DFT results

Crystal	Space group	Theory	Cell volume per atom [Å³/atom]
MnPbBaS3	#63	r²SCAN+rVV10	26.4
AlInCdTeSe3	#1	r²SCAN+rVV10	28.5
AgLuCsTe3	#63	r²SCAN+rVV10	34.2
RhCoW2	#123	r²SCAN	13.9
Pt7Ni5	#5	r²SCAN	13.6
Mo2Fe2MgO8Cl2	#12	r²SCAN+U	16.7
Hf3CBi	#63	r²SCAN	18.8
Mn8MoHf3	#1	r²SCAN	15.2
Co21Nb2B6	#225	r²SCAN	9.8
Nb3ZrC4	#65	r²SCAN	11.7
AgP10	#2	r²SCAN+rVV10	21.8
BiGa2Mg	#123	r²SCAN	22.7
PdCuAgF6	#102	r²SCAN	13.2
PuSmN2I	#11	r²SCAN	23.3
AlZnY	#194	r²SCAN	20.7
Ti8PdSi2Bi4	#121	r²SCAN	18.7
PmScB2O6	#148	r²SCAN	11.4
Mg2Co5ZnB2	P4/mbm	r²SCAN	10.8
BiTlK2Cl6	#146	r²SCAN+rVV10	33.2
In3Ni12Fe	#123	r²SCAN	12.2
Sr2Al3Ge	P-6m2	r²SCAN	26.9
Ba2IrGa7	P-4m2	r²SCAN	21.8
BaSiAs2O8	#12	r²SCAN	13.4
La4NiZn3	P4/mmm	r²SCAN	25.3